Task: estimate the PBEsol result for Mn3Sn in I4/mmm, No. 139.
Answer: ΔEf 0.07 eV per atom

Q: What does PBEsol give for KBiO2 in R-3m, No. 166?
A: The ΔEf is -1.33 eV per atom.

Task: estimate the LAK result for IrC in Pnma, No. 62 (remark: doubtful: it includes the strain energy of another functional's geometry).
Answer: ΔEf 0.75 eV per atom

Task: estimate the PBE+U result for Au2FeVF7 in Imma, No. 74.
Answer: ΔEf -2.02 eV per atom

Q: What does PBEsol give for CdZnSe2 in P3m1, No. 156?
A: The ΔEf is -0.59 eV per atom.

Experiment gives SiC (β, cubic, F-43m) a formation enthalpy of -65.3 kJ/mol (298 K).
Q: What does PBEsol give for SiC in P-6m2, No. 187?
A: The ΔEf is 0.96 eV per atom.

Q: What does MACE-MPA-0 (machine-learned potential) give for BaCaHfZrO6 in I-4?
A: The ΔEf is -3.42 eV per atom.

Task: estimate the MS2 result for Nb2Cu3Ag in R-3m, No. 166 (remark: doubtful: it includes the strain energy of another functional's geometry).
Answer: ΔEf 0.25 eV per atom

Q: What does PET-MAD-S 1.6 (machine-learned potential) give for TaNbN2 in Imm2?
A: The ΔEf is -1.34 eV per atom.

Q: What does PET-OMAD-S (machine-learned potential) give for Zr3Si3N8 in P-6, No. 174?
A: The ΔEf is -1.21 eV per atom.

In experiments on Na2Se (Fm-3m), the formation enthalpy is -343 kJ/mol (cubic, 298 K).
Task: estimate the LDA result for antifluorite Na2Se in Fm-3m.
Answer: ΔEf -1.07 eV per atom

Task: estimate the r²SCAN result for TaVO4 in Cmmm, No. 65 (remark: doubtful: it includes the strain energy of another functional's geometry).
Answer: ΔEf -2.88 eV per atom

In the lab, CaZn5 (P6/mmm) shows a formation enthalpy of -138.1 kJ/mol (ξ).
Q: What does SevenNet-0 (machine-learned potential) give for CaZn5 in P6/mmm?
A: The ΔEf is -0.24 eV per atom.

Q: What does LDA give for YAlN2 in R-3m, No. 166?
A: The ΔEf is -1.88 eV per atom.

Task: estimate the LDA result for CoAuTl3 in P3m1, No. 156.
Answer: ΔEf 0.25 eV per atom

Q: What does PBE give for Li2FeTe2 in P-4m2, No. 115 (FM state)?
A: The ΔEf is -0.48 eV per atom.

Task: estimate the optB86b-vdW result for W4As3Te2Br3 in Pm, No. 6 (remark: doubtful: it includes the strain energy of another functional's geometry).
Answer: ΔEf -0.01 eV per atom

Task: estimate the LDA result for Fe2CoPd in P2/m, No. 10 (remark: doubtful: it includes the strain energy of another functional's geometry).
Answer: ΔEf 0.18 eV per atom

Task: estimate the r²SCAN result for Hf2N2O in P2, No. 3.
Answer: ΔEf -2.49 eV per atom

Task: estimate the vdW-DF-cx result for ScInO3 in C2/m.
Answer: ΔEf -2.67 eV per atom

Task: estimate the MS2 result for Ta3Nb4C7 in C2/m, No. 12 (remark: doubtful: it includes the strain energy of another functional's geometry).
Answer: ΔEf -0.58 eV per atom

Task: estimate the PW91 result for CoIrNi2Si4 in Pm, No. 6.
Answer: ΔEf -0.53 eV per atom

Task: estimate the WC result for RbBiO2 in R-3m.
Answer: ΔEf -1.39 eV per atom

Q: What does PET-OMat-S (machine-learned potential) give for Cu2AuIn2 in P3m1, No. 156?
A: The ΔEf is -0.07 eV per atom.

Q: What does PET-OMat-S (machine-learned potential) give for FeMnNi in Fmm2, No. 42?
A: The ΔEf is 0.02 eV per atom.

Task: estimate the PW91 result for CdZn in P-6m2, No. 187.
Answer: ΔEf 0.09 eV per atom

Q: What does PET-OMat-S (machine-learned potential) give for Ta4Al3Ru in Im-3m, No. 229?
A: The ΔEf is 0.03 eV per atom.

Q: What does rev-vdW-DF2 give for HfZrS3Se in P3m1, No. 156?
A: The ΔEf is -1.63 eV per atom.

Q: What does PBE give for BaTiSb2 in I4/mmm, No. 139?
A: The ΔEf is -0.63 eV per atom.

Q: What does PBEsol give for Na3Ca2Cl7 in I4/mmm, No. 139?
A: The ΔEf is -2.00 eV per atom.

Task: estimate the SevenNet-0 (machine-learned potential) result for Rb3PBr6 in Fm-3m.
Answer: ΔEf -1.20 eV per atom

Q: What does r²SCAN give for Ni2CuSn in P3m1, No. 156?
A: The ΔEf is -0.06 eV per atom.